{"compound": "Zr2TiAg2", "space_group": "#65", "method": "r2SCAN", "CIE L*": 84, "CIE a*": 0.00, "CIELAB b* (+ yellow, − blue)": 0.00, "chroma (C*ab)": 0.00}
{"compound": "Pd8ZnSb2", "space_group": "#71", "method": "r2SCAN", "4d-projected local density of states at the Fermi level per eV per palladium atom": 0.20, "3d-projected local density of states at the Fermi level per eV per zinc atom": 0.005, "5s-projected local density of states at the Fermi level per eV per antimony atom": 0.055, "5p-projected local density of states at the Fermi level per eV per antimony atom": 0.33}
{"compound": "Ba2SnSbTe5", "space_group": "#36", "method": "r²SCAN+rVV10", "average net Bader charge per Ba atom [e]": 1.42, "average net Bader charge per Sn atom [e]": 0.68, "average net Bader charge per Sb atom [e]": 0.60, "average net Bader charge per Te atom [e]": -0.83}
{"compound": "K3At2Cl", "space_group": "P-3m1", "method": "r²SCAN+rVV10", "DOS effective mass md* of the conduction band [m_e]": 0.31, "effective density of states at the conduction band edge at 300 K [cm⁻³]": 4.4e+18, "energy distance from the lowest conduction band to the next [eV]": 1.37, "mh [m_e]": 2.0, "mh* (DOS) [m_e]": 3.8, "NV (300 K) [cm⁻³]": 1.9e+20}
{"compound": "Co2V2O7", "space_group": "#14", "method": "r²SCAN+U", "net magnetization [Bohr magnetons per atom]": 0.00}
{"compound": "Mg6CrVO8", "space_group": "#123", "method": "r²SCAN+U", "unscreened Drude plasma energy [eV]": 1.68, "lowest bare plasma energy over all polarisations [eV]": 0.20, "position of the lowest plasmon resonance [eV]": 1.34, "width Δ(ħω) of the transparency band above the plasmon [eV]": 2.92, "solar absorptivity of the opaque material [%]": 83, "fraction of daylight transmitted by a 10-nm-thick film [%]": 97}
{"compound": "Ba3S4I2", "space_group": "C2/c", "method": "r²SCAN+rVV10", "bulk elastic modulus [GPa]": 34}
{"compound": "PdPtZn3Sn2", "space_group": "#194", "method": "r2SCAN", "density of states at the Fermi level [per eV per atom]": 0.25}
{"compound": "TaSbO4", "space_group": "P-1", "method": "r²SCAN + SOC", "spin splitting of the valence band [meV]": 0.00, "spin-splitting coefficient αVB [eV Å]": 0.00, "conduction band spin-splitting energy [meV]": 0.00, "coefficient α of the linear-in-k spin splitting in the conduction band [eV Å]": 0.00}
{"compound": "La4Pd2N", "space_group": "C2/m", "method": "r2SCAN", "formation energy per atom [eV atom⁻¹]": -0.89}
{"compound": "Ti8PdZn3", "space_group": "#123", "method": "r2SCAN", "mean Bader basin volume V_Bader of Ti [Å³]": 13.4, "mean Bader basin volume V_Bader of Pd [Å³]": 21.5, "mean Bader basin volume V_Bader of Zn [Å³]": 19.5}
{"compound": "KYMgCl6", "space_group": "#163", "method": "r²SCAN+rVV10", "computed smallest valence-to-conduction band separation at the same k-point [eV]": 5.77}